compound  system  theory  remark  result
N at the Σ5 (001) twist grain boundary in bcc Mo  one solute atom per 0.99 nm²  r²SCAN  this method missed its lab check  lowest segregation energy, referenced to an interstitial site in bulk Mo (negative values favour segregation) -2.70 eV
H at the Mo(110)/TiN(111) coincidence interface with Ti-terminated TiN  energetically preferred interstitial site, solute coverage of one atom per 0.98 nm², surface unit cells matched 14:13, relative rotation 0.8°, 0.2% and -2.7% strain on TiN  r²SCAN  not checked against measurements; an idealized interface, with no sites tried inside the TiN  E_seg relative to an interstitial site in bulk Mo (negative if bound) -1.05 eV